amorphous GeO2, one He atom, at one cell's bottleneck, in a ring of 6 Ge and 6 O atoms, centred 2.1 Å from the nearest atom of the undisturbed glass, closest contact He to O 2.43 Å, at the transition state
functional: r2SCAN+rVV10
remark: a learned potential made the glass
ω_harm of the guest (highest mode, fixed host): 380 cm^-1
2nd highest guest harmonic frequency in the frozen-host approximation: 200 cm^-1